Simulation summary

| compound | system | functional | remark | σ_surf along the 5.22 Å cell vector (tension-positive convention) [N/m] | surface stress perpendicular to the 5.22 Å cell edge (tensile positive) [N/m] | magnitude of the surface shear stress along the 5.22 Å cell edge [N/m] |
|---|---|---|---|---|---|---|
| polar o-phase (Pca21) HfO2 (011) film with 12 layers of metal ions and vacuum on both sides | c-axis polarization, per 37 Å² cell: 1 extra F⁻ on the positive side, 1 F in place of O on the negative side | r2SCAN+rVV10 | not checked against measurements | -0.12 | 4.15 | 0.03 |